Computed values

* (010)-oriented Hf2CuGe surface [P2_1/m], 5.6 Å film: r²SCAN E_surf 2.06 J/m2
* (10-10)-oriented LiLaAg2P2 surface [P-3m1], 7.4 Å film: PBEsol E_surf 1.29 J/m2
* Cu2HfS2Se [C2/m], (001) surface, 19.9 Å film: TM (remark: doubtful: it includes the strain energy of another functional's geometry) E_surf 0.51 J/m2
* CdS [R3m], (11-20) surface, 4.1 Å film: r²SCAN E_surf 0.38 J/m2
* B2 ScIr [Pm-3m], (110) surface, 13.5 Å film: rVV10 (remark: doubtful: it includes the strain energy of another functional's geometry) E_surf 1.95 J/m2
* Rb2KAt3 [P-3m1], (11-20) surface, 7.8 Å film: HSE06 E_surf 0.16 J/m2
* (110)-oriented Fe6CoPt2Ni surface [P4mm], 5.8 Å film: HSEsol (remark: doubtful: it includes the strain energy of another functional's geometry) E_surf 2.40 J/m2
* (11-20)-oriented Ta2AlC MAX phase surface [P6_3/mmc], 4.6 Å film: HSE06 (remark: doubtful: it includes the strain energy of another functional's geometry) E_surf 2.93 J/m2
* (100)-oriented Ti4MoC4 surface [I4/m], 10.1 Å film: MACE-MPA-0 (machine-learned potential) E_surf 2.59 J/m2
* (010)-oriented CaSn2Se3 surface [C2/m], 19.0 Å film: PBEsol E_surf 0.53 J/m2
* (001)-oriented MgRuO4 surface [P2/c], 5.0 Å film: MACE-MPA-0 (machine-learned potential) E_surf 0.72 J/m2
* (100)-oriented CaMg5Ag2 surface [Immm], 5.4 Å film: HSE06 (remark: doubtful: it includes the strain energy of another functional's geometry) E_surf 0.72 J/m2
* (100)-oriented plutonium oxybromide surface [P4/nmm], 4.0 Å film: HSEsol (remark: doubtful: it includes the strain energy of another functional's geometry) E_surf 0.42 J/m2
* (11-20)-oriented calcium zirconium oxide surface [R3c], 8.4 Å film: MS1 (remark: doubtful: it includes the strain energy of another functional's geometry) E_surf 1.24 J/m2
* (100)-oriented BeCd3S4 surface [I-42m], 5.6 Å film: r²SCAN E_surf 1.16 J/m2
* (001)-oriented LaPtGe2 surface [Cmcm], 8.8 Å film: PBEsol E_surf 1.10 J/m2
* (001)-oriented Ta2WGe3Si3 surface [C2], 13.2 Å film: PET-MAD-S 1.6 (machine-learned potential) E_surf 1.82 J/m2
* (010)-oriented Sc3NiCu2 surface [Cmmm], 13.4 Å film: HSE06 (remark: doubtful: it includes the strain energy of another functional's geometry) E_surf 1.37 J/m2
* VW2Si6 [C222], (001) surface, 6.4 Å film: PET-OMAD-S (machine-learned potential) E_surf 2.12 J/m2
* (101)-oriented CoCuSn4 surface [P4/mmm], 10.8 Å film: HSE06 (remark: doubtful: it includes the strain energy of another functional's geometry) E_surf 0.61 J/m2
* (110)-oriented Sc2HfCu surface [P4/mmm], 6.7 Å film: LDA (remark: doubtful: it includes the strain energy of another functional's geometry) E_surf 1.64 J/m2
* (010)-oriented YScTe3 surface [P2_1/m], 6.3 Å film: PET-OMAD-S (machine-learned potential) E_surf 0.68 J/m2
* Ti2HgBr4 [C2/m], (010) surface, 8.6 Å film: PET-OMat-S (machine-learned potential) E_surf 0.18 J/m2
* (100)-oriented silver thioarsenate surface [Pmn2_1], 7.7 Å film: r2SCAN+D3(BJ)-ATM E_surf 0.42 J/m2